We ran DFT (PBEsol) on Yb₂SO in P4/mmm (biaxially strained by -1% in the (001) plane) and found that its V/N is 17.2 A^3/atom.

When LiMnO2 in P-1 is calculated with DFT (PBE), the D_calc is 4.117 g/cc, the mean nearest-neighbour distance is 1.958 Å, the cell parameter a is 2.799 Å, the unit cell dimension b is 3.104 Å, the lattice constant c is 5.070 Å and the Li-site bond length averaged over the 6 nearest neighbours is 2.169 Å. As measured, LiMnO2 (orthorhombic, Pmmn) has a density of 4.2 g/cm³.